Crystal; Space group; Method; Result; lab value
In2Sn17; P-1, No. 2; r²SCAN+rVV10; "volumetric mass density 7.30 g/cm3; ΔE vs. competing phases 65 meV/atom; cohesive energy 3.31 eV/atom; electronic density of states at the Fermi level N(E_F) 0.44 per eV per atom"; -
Li2BaCdP2; P3m1, No. 156; r²SCAN; "volumetric mass density 4.23 g/cm3; ΔE vs. competing phases -9 meV/atom; cohesive energy 3.06 eV/atom"; -
AuSbS2; P21, No. 4; r²SCAN+rVV10; "volumetric mass density 6.16 g/cm3; cohesive energy 3.34 eV/atom"; -
AsSeCl; P21/c, No. 14; r²SCAN+D4; "volumetric mass density 3.92 g/cm3; ΔE vs. competing phases 19 meV/atom"; -
KPbClF2; Cmcm, No. 63; r²SCAN+rVV10; "volumetric mass density 5.13 g/cm3; cohesive energy 3.89 eV/atom"; -
Tl4BaS3; R-3m, No. 166; r²SCAN+rVV10; "volumetric mass density 7.16 g/cm3; cohesive energy 3.52 eV/atom"; -
Na3PO4; Pmn21, No. 31; r²SCAN+rVV10; "volumetric mass density 2.54 g/cm3; ΔE vs. competing phases 22 meV/atom; cohesive energy 4.68 eV/atom"; Na3PO4 (P-421c): cohesive energy = 3550.7 kJ/mol, or 4.6 eV per atom (enthalpy of atomisation at 298.15 K)
K3RhCl6; P21/c, No. 14; r²SCAN+rVV10; "volumetric mass density 2.68 g/cm3; ΔE vs. competing phases 29 meV/atom; cohesive energy 3.40 eV/atom"; -